r²SCAN+rVV10 run on amorphous Si49H40N11 at 1.806 g/cm³ (remark: a learned potential made the glass) finished: glass-limit thermal conductivity at room temperature from Cahill's formula = 1.0 W m-1 K-1, high-T Cahill-Watson-Pohl minimum thermal conductivity = 1.2 W m-1 K-1, longitudinal acoustic velocity = 5.74 km s⁻¹, transverse elastic wave velocity = 3.34 km s⁻¹
r²SCAN+rVV10 run on non-crystalline (Al2O3)0.66(La2O3)0.34 (remark: a learned potential made the glass) finished: glass-limit thermal conductivity at room temperature from Cahill's formula = 1.0 W m-1 K-1, high-T Cahill-Watson-Pohl minimum thermal conductivity = 1.2 W m-1 K-1, longitudinal acoustic velocity = 5.81 km s⁻¹, transverse elastic wave velocity = 3.06 km s⁻¹
r²SCAN+rVV10 run on non-crystalline 50.3ZrO2·27.2SiO2·17.8HfO2·4.7La2O3 (remark: a learned potential made the glass) finished: glass-limit thermal conductivity at room temperature from Cahill's formula = 0.99 W m-1 K-1, high-T Cahill-Watson-Pohl minimum thermal conductivity = 1.1 W m-1 K-1, longitudinal acoustic velocity = 5.35 km s⁻¹, transverse elastic wave velocity = 2.86 km s⁻¹
r²SCAN+rVV10 run on non-crystalline Ge5Te45S50 (remark: a learned potential made the glass; its conductivities tend to be high) finished: glass-limit thermal conductivity at room temperature from Cahill's formula = 0.27 W m-1 K-1, high-T Cahill-Watson-Pohl minimum thermal conductivity = 0.28 W m-1 K-1, longitudinal acoustic velocity = 2.33 km s⁻¹, transverse elastic wave velocity = 1.26 km s⁻¹
r²SCAN+rVV10 run on non-crystalline Ge16Te22Se62 (remark: a learned potential made the glass; its conductivities tend to be high) finished: glass-limit thermal conductivity at room temperature from Cahill's formula = 0.24 W m-1 K-1, high-T Cahill-Watson-Pohl minimum thermal conductivity = 0.24 W m-1 K-1, longitudinal acoustic velocity = 2.09 km s⁻¹, transverse elastic wave velocity = 1.14 km s⁻¹
r²SCAN+rVV10 run on non-crystalline (HfO2)0.82(SiO2)0.18 (remark: a learned potential made the glass) finished: glass-limit thermal conductivity at room temperature from Cahill's formula = 0.91 W m-1 K-1, high-T Cahill-Watson-Pohl minimum thermal conductivity = 1.0 W m-1 K-1, longitudinal acoustic velocity = 4.68 km s⁻¹, transverse elastic wave velocity = 2.49 km s⁻¹
r²SCAN+rVV10 run on non-crystalline 29Al2O3·38.7TiO2·32.3HfO2 (remark: a learned potential made the glass) finished: glass-limit thermal conductivity at room temperature from Cahill's formula = 1.2 W m-1 K-1, high-T Cahill-Watson-Pohl minimum thermal conductivity = 1.4 W m-1 K-1, longitudinal acoustic velocity = 6.09 km s⁻¹, transverse elastic wave velocity = 3.26 km s⁻¹
r²SCAN+rVV10 run on non-crystalline 71Al2O3·29Nb2O5 (remark: a learned potential made the glass) finished: glass-limit thermal conductivity at room temperature from Cahill's formula = 1.3 W m-1 K-1, high-T Cahill-Watson-Pohl minimum thermal conductivity = 1.6 W m-1 K-1, longitudinal acoustic velocity = 6.85 km s⁻¹, transverse elastic wave velocity = 3.78 km s⁻¹
r²SCAN+rVV10 run on amorphous Sb22Ge12S53Se13 (remark: a learned potential made the glass; its conductivities tend to be high) finished: glass-limit thermal conductivity at room temperature from Cahill's formula = 0.31 W m-1 K-1, high-T Cahill-Watson-Pohl minimum thermal conductivity = 0.31 W m-1 K-1, longitudinal acoustic velocity = 2.50 km s⁻¹, transverse elastic wave velocity = 1.36 km s⁻¹
r²SCAN+rVV10 run on amorphous B70Si22Na8 oxide (remark: a learned potential made the glass) finished: glass-limit thermal conductivity at room temperature from Cahill's formula = 0.90 W m-1 K-1, high-T Cahill-Watson-Pohl minimum thermal conductivity = 0.99 W m-1 K-1, longitudinal acoustic velocity = 4.36 km s⁻¹, transverse elastic wave velocity = 2.60 km s⁻¹
r²SCAN+rVV10 run on amorphous Zn40Ga30Sn30 oxide (remark: a learned potential made the glass) finished: glass-limit thermal conductivity at room temperature from Cahill's formula = 0.97 W m-1 K-1, high-T Cahill-Watson-Pohl minimum thermal conductivity = 1.1 W m-1 K-1, longitudinal acoustic velocity = 5.16 km s⁻¹, transverse elastic wave velocity = 2.64 km s⁻¹
r²SCAN+rVV10 run on non-crystalline Hf0.91Sc0.09O1.757N0.132 (remark: a learned potential made the glass) finished: glass-limit thermal conductivity at room temperature from Cahill's formula = 0.93 W m-1 K-1, high-T Cahill-Watson-Pohl minimum thermal conductivity = 1.0 W m-1 K-1, longitudinal acoustic velocity = 4.81 km s⁻¹, transverse elastic wave velocity = 2.55 km s⁻¹
r²SCAN+rVV10 run on amorphous Hf39Al32Zr29 oxide (remark: a learned potential made the glass) finished: glass-limit thermal conductivity at room temperature from Cahill's formula = 1.0 W m-1 K-1, high-T Cahill-Watson-Pohl minimum thermal conductivity = 1.2 W m-1 K-1, longitudinal acoustic velocity = 5.41 km s⁻¹, transverse elastic wave velocity = 2.85 km s⁻¹
r²SCAN+rVV10 run on non-crystalline (SiO2)0.65(GeO2)0.35 (remark: a learned potential made the glass) finished: glass-limit thermal conductivity at room temperature from Cahill's formula = 0.91 W m-1 K-1, high-T Cahill-Watson-Pohl minimum thermal conductivity = 1.0 W m-1 K-1, longitudinal acoustic velocity = 5.05 km s⁻¹, transverse elastic wave velocity = 3.05 km s⁻¹
r²SCAN+rVV10 run on non-crystalline Si62C38 (ρ = 2.555 g/cm³) (remark: a learned potential made the glass) finished: glass-limit thermal conductivity at room temperature from Cahill's formula = 1.4 W m-1 K-1, high-T Cahill-Watson-Pohl minimum thermal conductivity = 1.9 W m-1 K-1, longitudinal acoustic velocity = 8.99 km s⁻¹, transverse elastic wave velocity = 5.76 km s⁻¹
r²SCAN+rVV10 run on non-crystalline Si0.56Mg0.44O1.115N0.296 (remark: a learned potential made the glass) finished: glass-limit thermal conductivity at room temperature from Cahill's formula = 1.3 W m-1 K-1, high-T Cahill-Watson-Pohl minimum thermal conductivity = 1.7 W m-1 K-1, longitudinal acoustic velocity = 7.34 km s⁻¹, transverse elastic wave velocity = 4.09 km s⁻¹
r²SCAN+rVV10 run on non-crystalline 35.1Ta2O5·14.2Bi2O3·26.9HfO2·23.9TiO2 (remark: a learned potential made the glass) finished: glass-limit thermal conductivity at room temperature from Cahill's formula = 0.77 W m-1 K-1, high-T Cahill-Watson-Pohl minimum thermal conductivity = 0.82 W m-1 K-1, longitudinal acoustic velocity = 4.03 km s⁻¹, transverse elastic wave velocity = 2.22 km s⁻¹
r²SCAN+rVV10 run on non-crystalline Ge8Te42Se50 (remark: a learned potential made the glass; its conductivities tend to be high) finished: glass-limit thermal conductivity at room temperature from Cahill's formula = 0.24 W m-1 K-1, high-T Cahill-Watson-Pohl minimum thermal conductivity = 0.24 W m-1 K-1, longitudinal acoustic velocity = 2.14 km s⁻¹, transverse elastic wave velocity = 1.13 km s⁻¹
r²SCAN+rVV10 run on non-crystalline Si21Sb15Te64 (remark: a learned potential made the glass; its conductivities tend to be high) finished: glass-limit thermal conductivity at room temperature from Cahill's formula = 0.23 W m-1 K-1, high-T Cahill-Watson-Pohl minimum thermal conductivity = 0.24 W m-1 K-1, longitudinal acoustic velocity = 2.19 km s⁻¹, transverse elastic wave velocity = 1.20 km s⁻¹
r²SCAN+rVV10 run on non-crystalline Ge22Sb20Se19S39 (remark: a learned potential made the glass; its conductivities tend to be high) finished: glass-limit thermal conductivity at room temperature from Cahill's formula = 0.33 W m-1 K-1, high-T Cahill-Watson-Pohl minimum thermal conductivity = 0.34 W m-1 K-1, longitudinal acoustic velocity = 2.65 km s⁻¹, transverse elastic wave velocity = 1.47 km s⁻¹
r²SCAN+rVV10 run on non-crystalline 65SiO2·18.7Al2O3·6.2B2O3·10BaO (remark: a learned potential made the glass) finished: glass-limit thermal conductivity at room temperature from Cahill's formula = 1.0 W m-1 K-1, high-T Cahill-Watson-Pohl minimum thermal conductivity = 1.2 W m-1 K-1, longitudinal acoustic velocity = 5.67 km s⁻¹, transverse elastic wave velocity = 3.19 km s⁻¹
r²SCAN+rVV10 run on non-crystalline 41.5Ta2O5·46.2SiO2·6.2Al2O3·6.2La2O3 (remark: a learned potential made the glass) finished: glass-limit thermal conductivity at room temperature from Cahill's formula = 0.78 W m-1 K-1, high-T Cahill-Watson-Pohl minimum thermal conductivity = 0.84 W m-1 K-1, longitudinal acoustic velocity = 4.19 km s⁻¹, transverse elastic wave velocity = 2.39 km s⁻¹
r²SCAN+rVV10 run on non-crystalline Ge48Si12Se40 (remark: a learned potential made the glass; its conductivities tend to be high) finished: glass-limit thermal conductivity at room temperature from Cahill's formula = 0.46 W m-1 K-1, high-T Cahill-Watson-Pohl minimum thermal conductivity = 0.48 W m-1 K-1, longitudinal acoustic velocity = 3.41 km s⁻¹, transverse elastic wave velocity = 1.98 km s⁻¹
r²SCAN+rVV10 run on non-crystalline SiO1.505N0.33 (remark: a learned potential made the glass) finished: glass-limit thermal conductivity at room temperature from Cahill's formula = 1.2 W m-1 K-1, high-T Cahill-Watson-Pohl minimum thermal conductivity = 1.4 W m-1 K-1, longitudinal acoustic velocity = 6.86 km s⁻¹, transverse elastic wave velocity = 4.04 km s⁻¹
r²SCAN+rVV10 run on amorphous Sb38Ge27S35 (remark: a learned potential made the glass; its conductivities tend to be high) finished: glass-limit thermal conductivity at room temperature from Cahill's formula = 0.36 W m-1 K-1, high-T Cahill-Watson-Pohl minimum thermal conductivity = 0.37 W m-1 K-1, longitudinal acoustic velocity = 2.85 km s⁻¹, transverse elastic wave velocity = 1.60 km s⁻¹
r²SCAN+rVV10 run on amorphous Sb31Te69 (remark: a learned potential made the glass; its conductivities tend to be high) finished: glass-limit thermal conductivity at room temperature from Cahill's formula = 0.23 W m-1 K-1, high-T Cahill-Watson-Pohl minimum thermal conductivity = 0.23 W m-1 K-1, longitudinal acoustic velocity = 2.19 km s⁻¹, transverse elastic wave velocity = 1.16 km s⁻¹
r²SCAN+rVV10 run on non-crystalline Sn15As50Sb5Se30 (remark: a learned potential made the glass; its conductivities tend to be high) finished: glass-limit thermal conductivity at room temperature from Cahill's formula = 0.33 W m-1 K-1, high-T Cahill-Watson-Pohl minimum thermal conductivity = 0.33 W m-1 K-1, longitudinal acoustic velocity = 2.62 km s⁻¹, transverse elastic wave velocity = 1.40 km s⁻¹
r²SCAN+rVV10 run on non-crystalline (ZnO)0.876(In2O3)0.124 (remark: a learned potential made the glass) finished: glass-limit thermal conductivity at room temperature from Cahill's formula = 0.90 W m-1 K-1, high-T Cahill-Watson-Pohl minimum thermal conductivity = 1.0 W m-1 K-1, longitudinal acoustic velocity = 4.98 km s⁻¹, transverse elastic wave velocity = 2.39 km s⁻¹
r²SCAN+rVV10 run on non-crystalline 48.3ZrO2·19.3Ta2O5·18.6Nb2O5·13.8GeO2 (remark: a learned potential made the glass) finished: glass-limit thermal conductivity at room temperature from Cahill's formula = 0.89 W m-1 K-1, high-T Cahill-Watson-Pohl minimum thermal conductivity = 0.99 W m-1 K-1, longitudinal acoustic velocity = 4.86 km s⁻¹, transverse elastic wave velocity = 2.58 km s⁻¹
r²SCAN+rVV10 run on non-crystalline Si0.74Al0.26O1.654N0.144 (remark: a learned potential made the glass) finished: glass-limit thermal conductivity at room temperature from Cahill's formula = 1.1 W m-1 K-1, high-T Cahill-Watson-Pohl minimum thermal conductivity = 1.3 W m-1 K-1, longitudinal acoustic velocity = 6.01 km s⁻¹, transverse elastic wave velocity = 3.63 km s⁻¹
r²SCAN+rVV10 run on amorphous Ge40Si23S37 (remark: a learned potential made the glass; its conductivities tend to be high) finished: glass-limit thermal conductivity at room temperature from Cahill's formula = 0.58 W m-1 K-1, high-T Cahill-Watson-Pohl minimum thermal conductivity = 0.62 W m-1 K-1, longitudinal acoustic velocity = 4.22 km s⁻¹, transverse elastic wave velocity = 2.49 km s⁻¹
r²SCAN+rVV10 run on non-crystalline 75TiO2·25Al2O3 (remark: a learned potential made the glass) finished: glass-limit thermal conductivity at room temperature from Cahill's formula = 1.3 W m-1 K-1, high-T Cahill-Watson-Pohl minimum thermal conductivity = 1.6 W m-1 K-1, longitudinal acoustic velocity = 7.05 km s⁻¹, transverse elastic wave velocity = 3.74 km s⁻¹